Computed values

intermetallic Y12Ni6Pb (space group #204), (321)-oriented surface, NSP calculation
functional: GGA-PBEsol
γ_surf: 1.24 J/m^2

bismuth indium telluride (BiInTe) (space group #164), (01-13)-oriented surface
functional: r2SCAN+rVV10
γ_surf: 0.51 J/m^2

sodium holmium chloride (NaHoCl4) (space group #13), (010)-oriented surface
functional: r2SCAN+rVV10
γ_surf: 0.25 J/m^2

Co21Ge2B6 (space group #225), (111)-oriented surface
functional: r²SCAN
γ_surf: 2.17 J/m^2

orthoferrite SmFeO3 (space group #62), (120)-oriented surface
functional: r²SCAN
γ_surf: 1.43 J/m^2

A-site-ordered perovskite EuCu3Fe4O12, (100)-oriented surface
functional: r²SCAN
γ_surf: 1.34 J/m^2

Y3GeN2 (space group #194), (21-30)-oriented surface
functional: r2SCAN+rVV10
γ_surf: 1.52 J/m^2

Na6MgCl8 Suzuki phase, (210)-oriented surface
functional: r²SCAN
γ_surf: 0.29 J/m^2

intermetallic Sc3ZnGa2 (space group #164), (01-11)-oriented surface
functional: r²SCAN
γ_surf: 1.46 J/m^2

intermetallic Y2FeCo2 (space group #64), (010)-oriented surface
functional: r²SCAN
γ_surf: 1.26 J/m^2

gadolinium nickel oxide (Gd2NiO4) (space group #139), (102)-oriented surface
functional: r2SCAN+U
remark: perhaps lowered by a distortion
γ_surf: 0.99 J/m^2

rubidium gadolinium copper telluride (RbGd2CuTe4) (space group #63), (131)-oriented surface
functional: r²SCAN
γ_surf: 0.40 J/m^2

iron titanium oxide (Fe4Ti2O9) (space group #1), (011)-oriented surface
functional: r²SCAN
remark: may be polar
γ_surf: 1.17 J/m^2

barium gallium oxide (Ba3GaO5) (space group #140), (100)-oriented surface
functional: r²SCAN
γ_surf: 0.55 J/m^2

ordered CuTe0.75S0.25 (space group #31), (011)-oriented surface
functional: r2SCAN+rVV10
γ_surf: 0.42 J/m^2

intermetallic CaPt6Ga4 (space group #187), (11-22)-oriented surface
functional: r²SCAN
γ_surf: 1.37 J/m^2

MnFe2Co3 (space group P4/mmm), (001) surface
functional: r²SCAN
γ_surf: 2.38 J/m^2

GeI3 (space group #148), (2-1-19)-oriented surface
functional: r2SCAN+rVV10
γ_surf: 0.13 J/m^2

Zn2SiO5 (space group #44), (010)-oriented surface
functional: r2SCAN+rVV10
γ_surf: 1.11 J/m^2

strontium iridium boride (SrIr4B4) (space group #86), (100)-oriented surface
functional: GGA-PBEsol
γ_surf: 1.63 J/m^2

SrBi2O6 (space group P-31m), (10-11) surface
functional: r2SCAN+rVV10
γ_surf: 0.92 J/m^2

intermetallic Zr2NiAl3 (space group #166), (20-25)-oriented surface
functional: r²SCAN
γ_surf: 2.08 J/m^2

ScAuGe (space group P63mc), (0001) surface
functional: r²SCAN
γ_surf: 1.31 J/m^2

silver gallium aluminum sulfide (Ag2GaAlS4) (space group #82), (100)-oriented surface
functional: r²SCAN
γ_surf: 0.80 J/m^2

ternary skutterudite Co2Sn3Se3, (0001)-oriented surface, NSP calculation
functional: r²SCAN
γ_surf: 0.96 J/m^2

K3YSb2O6 (space group P-3m1), (0001) surface
functional: r²SCAN
remark: may be polar
γ_surf: 0.55 J/m^2

germanium ditelluride (space group #164), (02-21)-oriented surface
functional: r2SCAN+rVV10
γ_surf: 0.29 J/m^2

Cd5Te4Se (space group I-4), (210) surface
functional: r2SCAN+rVV10
γ_surf: 0.39 J/m^2

wurtzite magnesium selenide (space group #186), (11-20)-oriented surface
functional: r²SCAN
γ_surf: 0.51 J/m^2

Ce3OsSi (space group Fmmm), (011) surface
functional: r²SCAN
γ_surf: 1.09 J/m^2

Ag3ZrTe4 (space group P-43m), (111) surface
functional: r²SCAN
γ_surf: 0.39 J/m^2

calcium nickel arsenide (CaNi4As3) (space group #123), (101)-oriented surface, NSP calculation
functional: r²SCAN
remark: perhaps lowered by a distortion
γ_surf: 0.75 J/m^2